Computed values

bilayer of GaSe-type GaInS2 (S-In-Ga-S from the bottom) on HfSe2 in AbC AbbA stacking, stacking listed bottom to top, anions in uppercase, layers strained to a common in-plane lattice constant; optB86b-vdW (remark: not checked against measurements; sensitive to the choice of valence shells); interlayer spacing d (between the facing atomic planes) 2.991 Å